First-principles data

Compound  Space group  Functional  Mean Bader basin volume V_Bader of Ba [Å^3]  Mean Bader basin volume V_Bader of Sc [Å^3]  Mean Bader basin volume V_Bader of Ge [Å^3]  Mean Bader basin volume V_Bader of O [Å^3]
Ba3Sc2Ge4O14  C2  r2SCAN  24.3  8.6  8.0  15.7